* titanium oxide TiO2 (I41/amd, tetragonal), anatase, (001)[010] shear, remaining stresses relaxed to zero: r2SCAN (remark: past the first instability in r2SCAN) d_min(Ti–O) at peak stress (neighbor pairs of the unstrained lattice) 1.88 Å, largest separation of initially neighbouring titanium and oxygen atoms at the highest stress reached 2.26 Å